First-principles data

Calculations on KZr18C9Br18 [P-3m1] with r2SCAN meta-GGA yield an E_f of -1.44 eV/atom.
With HSE06 hybrid DFT, we obtain for Ti3HfO8 [No. 13] a calculated band-gap energy of 4.48 eV.
With HSE06 hybrid DFT, we obtain for MoZnTeO6 [No. 18] a calculated band-gap energy of 4.16 eV.
With r2SCAN+rVV10, we obtain for ZrLi2Cl6 [No. 136] a magnetization M of 0.00 μB/atom.
With DFT (PBEsol), we obtain for Al7Au24La16Sr [No. 8] a calculated density of 10.64 g/cm^3, a decomposition energy (negative if stable) of 39 meV/atom and a DOS(EF) of 0.66 per eV per atom.
With r2SCAN meta-GGA, we obtain for CuSr6Ba23O30 [No. 1] an incompressibility of 73 GPa.
With r2SCAN meta-GGA, we obtain for Hf5Ir2Cu3AlSn4 [Cmc21] a calculated density of 11.68 g/cm^3, a decomposition energy (negative if stable) of 76 meV/atom, a cohesive energy Ec of 5.46 eV/atom and a DOS(EF) of 0.14 per eV per atom.
With HSE06 hybrid DFT, we obtain for AlInMgS4 [No. 91] a calculated direct band gap of 2.83 eV and a calculated electronic band gap Eg with SOC included of 2.83 eV.
With r2SCAN meta-GGA, we obtain for V4Ti3RhS14 [No. 1] an incompressibility of 53 GPa.
With r2SCAN meta-GGA, we obtain for the (111) facet of GaBe2Si2N5 [No. 20] (remark: may be polar) a surface energy of 2.77 J/m2.
With r2SCAN+D4, we obtain for the (010) surface of NiTeSe [Pmn21] a surface energy of 0.59 J/m2.
With r2SCAN meta-GGA, we obtain for Ag5Sb [Pmmn] an E_f of 0.04 eV/atom.